| Compound | Space group | Theory | Remark | net magnetization [Bohr magnetons per atom] |
|---|---|---|---|---|
| TlAgO2 | R-3m | HSE06 | - | 0.00 |
| Nb₂TaC₂ | R3̄m | r2SCAN | - | 0.00 |
| NiAs-type PtBi | P63/mmc | r2SCAN+rVV10 | - | 0.00 |
| ZnBe₂Zr₂ | Cmmm | r2SCAN | - | 0.00 |
| In₄GeAs₂S | I4̄ | r2SCAN+rVV10 | - | 0.00 |
| InSbSe | P2₁/m | r2SCAN+rVV10 | - | 0.00 |
| GaCoDy | Pnma | r2SCAN | 4f moments left out | 0.00 |
| Hf2Ti3N4 | P-3m1 | revTPSS | - | 0.00 |
| La2ZnSb4 | P-4m2 | r2SCAN+rVV10 | - | 0.00 |
| geikielite (MgTiO3) | R-3 | r2SCAN+U | - | 0.00 |
| OsZrP | Pnma | r2SCAN | - | 0.00 |
| Zn₁₆AuSc₂ | R3m | r2SCAN | - | 0.00 |
| Zr2Ni2Cu | Immm | r2SCAN | - | 0.00 |
| AgZnPO4 | P63 | r2SCAN | - | 0.00 |
| MgTaO4 | P-1 | r2SCAN+rVV10 | - | 0.00 |
| Bi8In3GaNb4O28 | P2/m | HSE06 | - | 0.00 |